First-principles data

gas-phase dissociation GaMeI2 → GaMeI + I
functional: PBE0-D3(BJ)//ωB97X-D3(BJ)
remark: not checked against measurements
bond dissociation energy at 0 K: 3.08 eV

Ru(0001) (clean surface), reaction Ru(dmbd)(CO)3 → Ru(dmbd)(CO)2* + CO* (Ru(dmbd)(CO)3 = tricarbonyl(2,3-dimethylbutadiene)ruthenium) at a full inhibitor layer of 3-hexyne (bound by hexyne → C6H9* + ½ H2; 3.2 per nm²), 1.57 nm² of surface per supercell
functional: r2SCAN+rVV10
remark: not checked against measurements
transition-state energy (relative to the separated reactants): 1.40 eV
activation barrier (from the adsorbed state): 1.90 eV
reaction energy (from the separated reactants to the adsorbed products): -0.58 eV

a-SiO₂ slab with 4.1 surface OH per nm², MoO2Cl2 adsorbed on a full inhibitor layer of methanesulfonic acid (bound by MeSO3H + OH* → CH3SO3* + H2O; 3.4 per nm²), less one molecule per cell,, 1.45 nm² of surface per supercell
functional: transition-state theory on r2SCAN+rVV10
remark: not checked against measurements; one patch of a glass that a learned potential made; the slab has a lower form; with estimated vibrations
Arrhenius activation energy of molecular desorption (400 °C): 0.57 eV
log10 of the prefactor of molecular desorption in s⁻¹ (400 °C): 16.4
log10 of the rate constant of molecular desorption in s⁻¹ (250 °C): 10.9
log10 of the rate constant of molecular desorption in s⁻¹ (400 °C): 12.2
log10 of the rate constant of molecular desorption in s⁻¹ (550 °C): 12.9

CoSi [P2₁3, cubic], random distribution of C on the Si sublattice, c = 12.0/100 per lattice site, or 24% relative to Si sites only
functional: PBEsol
remark: many defects may have changed form on relaxing; not fully relaxed
shortest distance from C to the nearest C: 2.46 Å
shortest distance from C to the nearest Si: 1.96 Å
shortest distance from C to the nearest Co: 1.80 Å
shortest distance from Si to the nearest Si: 2.53 Å
shortest distance from Si to the nearest Co: 2.14 Å
shortest distance from Co to the nearest Co: 2.33 Å

free pair of neutral lithium and rhodium atoms, lowest electronic state identified
functional: scalar-relativistic r2SCAN
energy of the next electron configuration found above the lowest (1.2 Å apart): 0.99 eV
energy of the next electron configuration found above the lowest (1.3 Å apart): 0.49 eV
energy of the next electron configuration found above the lowest (1.4 Å apart): 0.05 eV
energy of the next electron configuration found above the lowest (1.5 Å apart): 0.35 eV
energy of the next electron configuration found above the lowest (1.6 Å apart): 0.47 eV
energy of the next electron configuration found above the lowest (1.8 Å apart): 0.62 eV

amorphous 10:1:1 indium-gallium-zinc oxide, In atom (with a share of the trapped electrons; neighbours O at 2.05, 2.15 and 2.28 Å; nearest metal In at 2.88 Å; 1.3 Å from the defect) at an O vacancy (charge 0; the missing O was bonded to 3 In; nearest metals In at 1.3 Å, In at 1.9 Å, In at 2.5 Å, In at 3.6 Å and In at 3.6 Å)
functional: r2SCAN ΔSCF
remark: not checked against measurements; a learned potential made the glass; includes a lasting rearrangement of the glass
core-level In 3d binding-energy shift (relative to its element's mean in the defect-free film): -0.14 eV

the reaction Ta(NH2)(HI)* → Ta(NH2)* + HI* on N-terminated ε-TaN(10-11)
functional: harmonic transition-state theory on optB88-vdW//rev-vdW-DF2
remark: the same calculation in rev-vdW-DF2 missed its lab check on barriers
log10 of the forward rate constant in s⁻¹ (200 °C): 10.4
log10 of the forward rate constant in s⁻¹ (300 °C): 11.0
log10 of the forward rate constant in s⁻¹ (400 °C): 11.4
log10 of the backward rate constant in s⁻¹ (300 °C, per site at unit coverages): 9.5

Mo(110) (clean surface), MoO2Cl2 adsorbed on a full inhibitor layer of pyrrole (bound by pyrrole → C4H4N* + ½ H2; 4.6 per nm²), 1.54 nm² of surface per supercell
functional: r2SCAN+rVV10
remark: the adsorbed precursor is ionized, so this holds only at about one per cell
shortest distance from the molecule's Mo to an inhibitor's H: 2.98 Å
height of the precursor's Mo above the undisturbed layer's top heavy atom: 0.9 Å
net Bader charge of the adsorbed molecule: -0.41 e